Formula	Case	Method	Remark	Hf 4f7/2 core-electron binding energy (CEBE) from the adsorbate-free substrate's vacuum level on a scale anchored to one measured line [eV]
bare (001) surface of monoclinic HfO₂	surface Hf atom (bonded to 5 O, and to O of the adsorbate; 0.7 Å below the adsorbate-free surface's top heavy atom) beside reacted MoO2Cl2 (split into ClMoO2 (on Hf and O) and Cl (on Hf)), coverage 0.95 per nm²	HSE06 ΔSCF on r2SCAN+rVV10 geometries	its lab check passed, but had no case like this; the surface is metastable, as it has a lower form; its calibration, in a metal, may not carry over; other products may be lower; less sure for a transition metal in a compound	21.98
non-crystalline SiO₂ carrying 4.1 OH per nm² of surface	Hf atom (bonded to 4 N, and to O of the surface) of intact adsorbed Hf(NEtMe)4, coverage 0.69 per nm²	PBEsol ΔSCF on r2SCAN+rVV10 geometries	its lab check passed, but had no case like this; one small patch, and a learned potential made the glass; the surface is metastable, as it has a lower form; its calibration, in a metal, may not carry over; at best metastable, as a reacted form is lower; less sure for a transition metal in a compound	20.47
amorphous Si3N4 with 4.3 NH2 and 4.3 NH per nm²	Hf atom (bonded to 4 O, and to 2 N of the surface) of intact adsorbed Hf(OMe)4, coverage 0.86 per nm²	r2SCAN ΔSCF on r2SCAN+rVV10 geometries	its lab check passed, but had no case like this; one small patch, and a learned potential made the glass; the surface is metastable, as it has a lower form; its calibration, in a metal, may not carry over; less sure for a transition metal in a compound	20.38